First-principles data

Within r2SCAN with HSE06 band edges, N on the S site (NS) in CuAlS2 [P-4m2, #115] (remark: further charges may be stable) is found to have a PL band width W(300 K) for electron capture by the 0 state of 0.26 eV.

V on In's site in AgCd2InSe4 [I-42m] (in the growth that favours it most) was studied in r2SCAN+rVV10 with HSE06 band edges, where its defect formation energy with E_F halfway between the VBM and CBM equals 0.77 eV.

Ba migration by the vacancy mechanism in Ba2Nb2O7 [Cmc21] (charge: 2, path: the easiest that leads in all three directions) was studied in r2SCAN on a learned potential's paths, where its energy barrier for 3D migration equals 3.24 eV.

ZrNiSb [Pnma, #62] was studied in r2SCAN, where its cell volume per atom equals 17.8 Å³ per atom.

S on the O site (SO) in K3(SeO4)F [I4/mcm, #140] was studied in r2SCAN with HSE06 band edges (remark: further charges may be stable), where its PL band width W(300 K) for electron capture by the +1 state equals 0.78 eV.

Within r2SCAN+U, a (100)-oriented surface of goethite (FeO(OH)) (terminated by O over H) is found to have an E_surf of 0.66 J m⁻². As measured, FeO(OH) (lepidocrocite (γ), Cmcm) has a mean surface energy of 0.62 J/m² (surface enthalpy, unhydrated surface).

Interstitial H (H_i) in enargite-type Cu3PSe4 was studied in r2SCAN with HSE06 band edges, where its FWHM at 300 K of the luminescence from hole capture by a centre of charge 0 equals 0.16 eV.

F on the Se site (FSe) in As2SeS2 [P21/c, #14] was studied in r2SCAN+rVV10 with HSE06 band edges, where its ZPL position for hole capture by a center of charge 0 equals 1.02 eV, its relaxation energy for hole capture in charge state 0 equals 0.70 eV, its average vibrational quantum for hole capture by a center of charge 0 equals 14 meV, its lower bound on the Huang–Rhys factor S for hole capture in charge state 0 equals 49.7 and its classical hole capture barrier from the configuration coordinate diagram (initial charge 0) equals 0.04 eV.

N on the O site next to Y on the Hf site (NO–YHf) in monoclinic HfO2 was studied in HSE06 (remark: the host may rearrange around N_O–Y_Hf(+1)), where its total magnetic moment in charge state +1 equals 1 Bohr magnetons.

Within r2SCAN+rVV10, a (001)-oriented surface of AgMg2GaSe4 [I-42m, #121] (terminated by half a plane of Mg over 2 Se, from the bulk band edges) is found to have an E_vac − E_CBM of 5.02 eV.

Within HSE06, C on O's site next to Hf on In's site in bixbyite In2O3 [Ia-3] (remark: C_O–Hf_In(+7) may not be converged; C_O(+6) may not be converged) is found to have a binding energy E_b (C_O^+6 + Hf_In^+1 → (C_O–Hf_In)^+7, positive if bound) of -2.37 eV.

Within r2SCAN with HSE06 band edges, Nb on U's site in K2UO4 [I4/mmm] is found to have a PL band width W(300 K) for electron capture by the 0 state of 0.68 eV.

Within r2SCAN with HSE06 band edges, Y on the Al site (YAl) in alpha-Al2O3 is found to have a ZPL (e⁻ capture at q = +1) of 6.89 eV, a relaxation energy for electron capture in charge state +1 of 1.58 eV, an average phonon energy for electron capture in charge state +1 of 83 meV, a lower bound to the Huang-Rhys S factor for electron capture at a centre in charge state +1 of 19.0, a classical ΔE_b for nonradiative electron capture at charge +1 of 4.46 eV and an E_em (radiative e⁻ capture, initial charge +1) of 5.31 eV.

La on the Sr site (LaSr) in K2NiF4-type Sr2HfO4 (in the growth that favours it most) was studied in r2SCAN with HSE06 band edges (remark: further charges may be stable; The perfect crystal gains by a distortion that a defect or a carrier set off in another calculation, so it is probably unstable at 0 K, and these numbers are for the undistorted form), where its defect formation energy with E_F halfway between the VBM and CBM equals -1.46 eV.

Interstitial H in Sr3Al2As4 [C2/c] was studied in HSE06, where its transition level (+1/-1) above E_v equals 0.43 eV and its transition level (+1/-1) below E_c equals 1.35 eV.

Ba on Rb's site in Rb2Cu2TiS4 [P42/mcm] (in the growth that favours it most) was studied in r2SCAN with HSE06 band edges (remark: further charges may be stable), where its charge-state +1 formation energy (E_F at the VB maximum) equals -0.72 eV and its charge-state 0 formation energy (E_F at the VB maximum) equals 1.30 eV.

Within r2SCAN, a neutral vacancy on the Zr sublattice (VZr) in ZrTaN [P4/nmm, #129] (Zr-rich) is found to have a defect formation enthalpy ΔH_f of 3.80 eV.

The (11-1) surface of Ti4CN [P21/c] (ending in Ti over Ti2CN) was studied in r2SCAN, where its E_surf equals 2.64 J m⁻².

Within r2SCAN+rVV10, the (100) surface of GeTe [Pnma] (ending in Ge over Te) is found to have a Ge surface-atom displacement along the outward normal, referenced to the slab center of -0.04 Å.

Within r2SCAN, a (011)-oriented surface of CsCN5 [P21/c, #14] (terminated by N over CsN, from the bulk band edges) is found to have an E_vac − E_CBM of 3.57 eV.

A (010)-oriented surface of Magnéli phase Ti6O11 [P-1, #2] (terminated by O over TiO) was studied in r2SCAN+U, where its O surface-atom displacement along the outward normal, referenced to the slab center equals 0.09 Å.

Within DD-RSH-CAM, Be on the B site (BeB) in B2AsP [P-4m2, #115] is found to have an acceptor level (0/-1) above E_v of 0.06 eV and an acceptor level (0/-1) below E_c of 1.73 eV.

Within HSE06, the (11-20) surface of Co2Sn3Te3 [R-3] (ending in Te over Sn3Te2, from the bulk band edges) is found to have an E_vac − E_CBM of 3.78 eV.

A substitutional Al impurity next to interstitial Cr (Al_Si–Cr_i) in Si was studied in HSE06 (remark: shallow levels aren't counted), where its max. stable charge state equals 1 e and its most negative stable charge state equals 0 e.

The (100) surface of CdPo [F-43m] (ending in half a plane of Cd over Po) was studied in r2SCAN+rVV10, where its E_surf equals 0.34 J m⁻².

Within HSE06, a (110)-oriented surface of PbTeO3 [P41, #76] (terminated by half a plane of Pb2Te2 over O, from the bulk band edges) is found to have an E_vac − E_VBM of 5.77 eV.

Within r2SCAN+rVV10 with HSE06 band edges, C on P's site in fibrous red P [P-1] (site 2i at 0.04 0.1 0.35) is found to have a no. of unpaired e⁻ (charge 0) of 1 and a no. of unpaired e⁻ (charge -1) of 0.00.

Within r2SCAN+rVV10, the (101) surface of Al2GeTe [I-42d] (ending in half a plane of Al over Te, from the bulk band edges) is found to have an E_vac − E_VBM of 4.93 eV.

A neutral Pd vacancy in ScPd2Ga [Fm-3m] (Pd-rich) was studied in r2SCAN, where its defect formation enthalpy ΔH_f equals 1.06 eV.

Within r2SCAN+rVV10, NiBi2 [P-3m1, #164] is found to have a NN Ni–Bi separation of 2.63 Å.

F on the P site (FP) in BaZnPF [P4/nmm, #129] was studied in r2SCAN with HSE06 band edges (remark: further charges may be stable), where its ZPL (e⁻ capture at q = +1) equals 0.68 eV, its relaxation energy for electron capture in charge state +1 equals 0.60 eV, its average phonon energy for electron capture in charge state +1 equals 18 meV, its lower bound to the Huang-Rhys S factor for electron capture at a centre in charge state +1 equals 32.9 and its classical ΔE_b for nonradiative electron capture at charge +1 equals 0.00 eV.

Within r2SCAN, CaLaPt [F-43m, #216] is found to have a NN Ca–Pt separation of 3.07 Å and a NN La–Pt separation of 3.07 Å.